In–N bond cleavage in InCl₂(H₂O)-NHIn(OH)₂(H₂O) (a cluster model of InN) by HF together with H₃O⁺ in aqueous solution, pathway with the new ligand coordinating to the metal first, 3 additional explicit waters, preformed etchant complex at 1 mol/L; LC-ωPBE-D3(BJ)/SMD//B3LYP-D4 (remark: this method missed its lab check; includes the metal's uptake of water; the metal may hold too few waters; forms with a further bridge, which can be much lower, were left out); ΔG of the reactant complex vs. separated reactants (25 °C) -89.4 kJ/mol; Gibbs free energy of the first transition state (In-F bond formation) relative to the separated reactants at 25 °C -72.4 kJ/mol; G(intermediate) − G(separated reactants) at 25 °C (bond intact, new non-aqua ligand on the metal) -91.3 kJ/mol; free energy of the second transition state (In–N bond breaking and hydrogen transfer) with respect to the isolated reactants at 25 °C -23.1 kJ/mol
HF-mediated cleavage, with HCl, of the Si–O bond in the SiO_xN_y cluster Si(NH₂)₃–OSiH₃ in aqueous solution, associative route in 1 M pre-associated etchant with 3 extra explicit solvent waters; PBE0-D3(BJ)/SMD//B3LYP-D4 (remark: this method missed its lab check); ΔG of the reactant complex vs. separated reactants (25 °C) -44.6 kJ/mol; Gibbs free energy of the first transition state (Si-F bond formation) relative to the separated reactants at 25 °C -13.5 kJ/mol; G(first intermediate, adduct) − G(separated reactants) at 25 °C -102.6 kJ/mol; free energy of the second transition state (formation of the Si–O bond) relative to the isolated reactants at 25 °C -67.7 kJ/mol; G(INT2, adduct) − G(separated reactants) at 25 °C -81.2 kJ/mol; free energy of adduct intermediate IM3 with respect to the isolated reactants at 25 °C -77.6 kJ/mol
H2C2O4-mediated scission of the Al–N bond of the AlN cluster model Al(OH)₂(H₂O)-NHAl(OH)₂(H₂O) in water, 3 additional explicit water molecules, 1 M etchant, pathway in which the metal first binds the incoming group; ωB97M-V/SMD//B3LYP-D4 (remark: this method missed its lab check; includes the metal's uptake of water; the metal may hold too few waters; forms with a further bridge, which can be much lower, were left out); ΔG of the reactant complex vs. separated reactants (25 °C) -40.7 kJ/mol; Gibbs free energy of the first transition state (Al-O bond formation) relative to the separated reactants at 25 °C -13.5 kJ/mol; ΔG for forming the first intermediate, with the bond unbroken and a new non-water ligand on the metal, from the separate reactants at 25 °C -57.1 kJ/mol; G_rel of intermediate 2 after coordination of a new non-water ligand to the metal and before bond cleavage (25 °C, reference: separated reactants) -103.8 kJ/mol; free energy of the third transition state (Al-N bond breaking) with respect to the isolated reactants at 25 °C -31.5 kJ/mol; Gibbs energy ΔG of the post-reactive complex relative to the reactants at infinite separation (25 °C) -140.5 kJ/mol
Si–N bond cleavage in SiF₃-N(CH₃)₂ (a cluster model of SiCN) by H₃PO₄ in aqueous solution, associative attack at 1 molar etchant, with 3 more water molecules included explicitly; r2SCAN-D4/SMD//B3LYP-D4 (remark: this method missed its lab check); ΔG of the reactant complex vs. separated reactants (25 °C) 21.4 kJ/mol; ΔG(separated reactants → TS1) for Si-O formation with 4 H transfers at 25 °C 20.4 kJ/mol; G(first intermediate, adduct) − G(separated reactants) at 25 °C -58.8 kJ/mol; free energy of the second transition state (formation of the Si–O bond) relative to the isolated reactants at 25 °C -30.0 kJ/mol; G(INT2, adduct) − G(separated reactants) at 25 °C -68.7 kJ/mol; free energy of adduct intermediate IM3 with respect to the isolated reactants at 25 °C -66.4 kJ/mol
aqueous cleavage of the Si-Si bond of SiHF-Si on an edge of a ten-atom silicon cage capped with H, as on a (100) face (a cluster model of silicon), by water (helped by H₃PO₄), associative attack at 1 molar etchant, with 3 more water molecules included explicitly; ωB97M-V/C-PCM//B3LYP-D4 (remark: this method missed its lab check); ΔG of the reactant complex vs. separated reactants (25 °C) 33.4 kJ/mol; Gibbs free energy difference ΔG at 25 °C of transition state 1 (Si-O formation accompanied by H transfer) with respect to the sum of the isolated reactants 85.3 kJ/mol; G(first intermediate, adduct) − G(separated reactants) at 25 °C 72.9 kJ/mol; Gibbs free energy of TS2 (Si–Si bond cleavage) relative to the separated reactants at 25 °C 91.6 kJ/mol; G_rel of intermediate 2 after bond scission and attachment of a new group to the center (25 °C, reference: separated reactants) 84.5 kJ/mol; G(TS3, 3 H transfers) − ΣG(isolated reactants) at 25 °C 107.3 kJ/mol
neutral Mo–O bond hydrolysis in MoO₂(OH)–OMoO₂OH (MoO₃ cluster model) in water, +4 explicit H2O, pure H2O, hydrolysis; LC-ωPBE-D3(BJ)/SMD//B3LYP-D4 (remark: this method missed its lab check; includes the metal's uptake of water; the metal may hold too few waters; forms with a further bridge, which can be much lower, were left out); ΔG of the reactant complex vs. separated reactants (25 °C) -4.7 kJ/mol; ΔG‡ (Mo–O cleavage, 25 °C, vs. separated reactants) 20.0 kJ/mol; Gibbs energy ΔG of the post-reactive complex relative to the reactants at infinite separation (25 °C) 12.0 kJ/mol
aqueous cleavage of the Si-O bond of Si(CH3)2-O in the ring Si(CH3)2O(SiH2O)3 (a cluster model of a low-k organosilicate) by water, in neat water with 3 additional explicit waters, direct route without adduct formation; LC-ωPBE-D3(BJ)/SMD//B3LYP-D4 (remark: this method missed its lab check); ΔG of the reactant complex vs. separated reactants (25 °C) 24.9 kJ/mol; Gibbs energy at 25 °C of the activated complex (forming Si···O, breaking Si···O, transfer of 4 H) minus that of the isolated reactants 128.5 kJ/mol; Gibbs energy ΔG of the post-reactive complex relative to the reactants at infinite separation (25 °C) 31.1 kJ/mol
HF-induced rupture of the Si-O linkage in the Si(CH₂CH₂CF₃)(OH)₂-OSiH₃ cluster (a model of a low-k film or a silane monolayer) in aqueous solution, associative attack at 1 molar etchant, with 3 more water molecules included explicitly; LC-ωPBE-D3(BJ)/SMD//B3LYP-D4 (remark: this method missed its lab check); ΔG of the reactant complex vs. separated reactants (25 °C) 23.0 kJ/mol; Gibbs free energy difference ΔG at 25 °C of transition state 1 (Si-F formation accompanied by H transfer) with respect to the sum of the isolated reactants 66.8 kJ/mol; G(first intermediate, adduct) − G(separated reactants) at 25 °C 60.3 kJ/mol; G(INT2, adduct) − G(separated reactants) at 25 °C 52.9 kJ/mol; Gibbs energy ΔG of the post-reactive complex relative to the reactants at infinite separation (25 °C) 18.6 kJ/mol
Ta–O bond cleavage in TaO(OH)₂-OTaO(OH)₂ (a cluster model of Ta₂O₅) by H₃PO₄ in aqueous solution, 6 additional explicit water molecules, 1 M etchant, pathway in which the metal first binds the incoming group; PBE0-D3(BJ)/SMD//B3LYP-D4 (remark: this method missed its lab check; includes the metal's uptake of water; the metal may hold too few waters; forms with a further bridge, which can be much lower, were left out); ΔG of the reactant complex vs. separated reactants (25 °C) -94.4 kJ/mol; Gibbs free energy of the first transition state (Ta-O bond formation) relative to the separated reactants at 25 °C -50.9 kJ/mol; ΔG for forming the first intermediate, with the bond unbroken and a new non-water ligand on the metal, from the separate reactants at 25 °C -117.3 kJ/mol; G_rel of intermediate 2 after coordination of a new non-water ligand to the metal and before bond cleavage (25 °C, reference: separated reactants) -83.3 kJ/mol; Gibbs free energy of the third intermediate (bond intact, new non-water ligand on the metal) relative to the separated reactants at 25 °C -60.8 kJ/mol; free energy of the Ta–O bond-breaking transition state TS4 relative to the isolated reactants at 25 °C -50.0 kJ/mol
the aqueous cleavage of the Si-Si bond of Si(SiH3)(OH)2-SiH3 (a cluster model of silicon) by OH⁻, 4 further explicit waters, etchant at 1 mol/L, associative path; ωB97M-V/SMD//B3LYP-D4 (remark: this method missed its lab check); ΔG of the reactant complex vs. separated reactants (25 °C) -21.1 kJ/mol; Gibbs free energy of the first transition state (Si-O bond formation) relative to the separated reactants at 25 °C 31.9 kJ/mol; G(first intermediate, adduct) − G(separated reactants) at 25 °C 9.3 kJ/mol; G_rel of intermediate 2 after bond scission and attachment of a new group to the center (25 °C, reference: separated reactants) -20.9 kJ/mol; relative Gibbs energy of the third transition state (hydrogen transfer, 25 °C, separated reactants = 0) -14.1 kJ/mol; Gibbs energy ΔG of the post-reactive complex relative to the reactants at infinite separation (25 °C) -127.1 kJ/mol
Si–O bond cleavage in Si(OSiH₃)(OH)₂-OSiH₃ (a cluster model of SiO₂) by H₃PO₄ in aqueous solution, etchant 1 mol dm⁻³, 1 additional explicit solvent water, associative mechanism; ωB97M-V/SMD//B3LYP-D4 (remark: this method missed its lab check); ΔG of the reactant complex vs. separated reactants (25 °C) 17.4 kJ/mol; Gibbs free energy of the first transition state (Si-O bond formation) relative to the separated reactants at 25 °C 47.8 kJ/mol; G(first intermediate, adduct) − G(separated reactants) at 25 °C 42.2 kJ/mol; free energy of the hydrogen-transfer transition state TS2 with respect to the isolated reactants at 25 °C 82.0 kJ/mol; G(INT2, adduct) − G(separated reactants) at 25 °C 59.3 kJ/mol; free energy of the third transition state (Si-O bond breaking) with respect to the isolated reactants at 25 °C 59.7 kJ/mol
Si–N bond cleavage in the silicon nitride cluster model Si(NH₂)(OH)₂-N(SiH₃)₂ by F⁻ with NH₄⁺ in aqueous solution, associative route in 1 M pre-associated etchant with 3 extra explicit solvent waters; LC-ωPBE-D3(BJ)/SMD//B3LYP-D4 (remark: this method missed its lab check); ΔG of the reactant complex vs. separated reactants (25 °C) 22.9 kJ/mol; Gibbs free energy difference ΔG at 25 °C of transition state 1 (Si-F formation accompanied by H transfer) with respect to the sum of the isolated reactants 49.2 kJ/mol; G(first intermediate, adduct) − G(separated reactants) at 25 °C 3.4 kJ/mol; free energy of the Si–O bond-forming/H-transfer transition state TS2 at 25 °C relative to the reactants at infinite separation 47.9 kJ/mol; G(INT2, adduct) − G(separated reactants) at 25 °C 18.8 kJ/mol; relative Gibbs energy of the third transition state (hydrogen transfer, 25 °C, separated reactants = 0) 32.9 kJ/mol